Calculated properties

Compound & Symmetry & System & Theory & Remark & Result \\
\hline
khatyrkite (Al2Cu) & - & - & DFT (r2SCAN) & - & mean density of states in a window of roughly ±0.4 eV centred on EF 0.325 states/eV per atom \\
monoclinic HfTi2N3 & P2/m & neutral Vac_N (site 2 of 4), periodic cell with 24 atoms & DFT-PBE & - & mean density of states in a window of roughly ±0.4 eV centred on EF 0.424 states/eV per atom \\
tetragonal Na2Mn2AsSb & P4mm & Ge_Sb, 1 in every 4 substituted & DFT (LDA) & not the ground state & mean density of states in a window of roughly ±0.4 eV centred on EF 0.664 states/eV per atom; spin polarisation near the Fermi level -10.56 %; net spin magnetization integrated over the cell 18.02 μ_B; maximum atom-resolved spin moment 2.533 μ_B \\
hexagonal TaMoSe4 & P-6m2 & neutral O_i, periodic cell with 24 atoms & DFT (LDA) & - & mean density of states in a window of roughly ±0.4 eV centred on EF 0.222 states/eV per atom \\
orthorhombic In5GaAs6 & Amm2 & neutral Vac_In (next to 6 As and 2 In), periodic cell with 24 atoms & DFT-PBEsol & - & mean density of states in a window of roughly ±0.4 eV centred on EF 0.339 states/eV per atom \\
TiVGe4 & F222 & - & DFT-PBEsol & - & mean density of states in a window of roughly ±0.4 eV centred on EF 0.469 states/eV per atom \\
trigonal PtPBr & P3m1 & neutral Vac_P, periodic cell with 27 atoms & r²SCAN+D3(BJ) & - & mean density of states in a window of roughly ±0.4 eV centred on EF 0.335 states/eV per atom \\
hexagonal Ti4HgPbC2 & P-6m2 & - & DFT (r2SCAN) & - & mean density of states in a window of roughly ±0.4 eV centred on EF 0.460 states/eV per atom \\
orthorhombic RuIrCu6Al8 & Cmmm & - & PW91 & - & mean density of states in a window of roughly ±0.4 eV centred on EF 0.297 states/eV per atom \\
cubic GeTe & Fm-3m & - & DFT (r2SCAN) & - & mean density of states in a window of roughly ±0.4 eV centred on EF 0.097 states/eV per atom \\
PtNi3Si4 & Pm & Pd substituting for Ni (site 3 of 3), 8.33% Pd & DFT-PBE & - & mean density of states in a window of roughly ±0.4 eV centred on EF 0.309 states/eV per atom \\
tetragonal HfZr2N3 & I4/mmm & neutral Vac_N (next to 1 Hf and 5 Zr), periodic cell with 30 atoms & DFT-PBEsol & - & mean density of states in a window of roughly ±0.4 eV centred on EF 0.331 states/eV per atom \\